DFT results

- MgZnO2 (space group R-3m): PBE0@PBE calculated bandgap energy 4.88 eV; vs expt.: Mg0.5Zn0.5O (alloy): band gap 4.5 eV (film)
- TiAl₅ intermetallic (space group C2/m): MACE-MPA-0 (machine-learned potential) formation energy -0.18 eV/atom